Calculated properties

compound	space group	theory	enthalpy of formation [eV/atom]	experiment
NiRbCs₂O₃	Amm2	r²SCAN	-1.2	-
GaMg₂CuS₄	Pmn2₁	r2SCAN+rVV10	-1.2	-
Ir₅TiSc₂B₂	P4/mbm	r²SCAN	-1.0	-
AuRb₂As	Cmcm	HSEsol	-0.5	-
C2PN3Cl4	Cmcm	r2SCAN+D4	-0.3	-
K₆Sb₇As₇	P3	PBE	-0.3	-
Ba(OH)₂·H₂O	Pm	r²SCAN	-1.6	Ba(OH)2(H2O) (phase not stated): formation enthalpy -298.4 kcal/mol (298 K)
NbNaO₃	Fddd	r²SCAN	-2.7	NbNaO3 (rhombic, Pbcm): formation enthalpy -1325 kJ/mol, or -2.747 eV/atom (298 K)
BiYb₃N	Pm3̄m	PBE	-1.0	-
AuPd₄ScGe	P4/mmm	r²SCAN	-0.7	-
BaAs₃	C2/m	r2SCAN+rVV10	-0.8	-
FrCsSe2	P63/mmc	r²SCAN	-1.1	-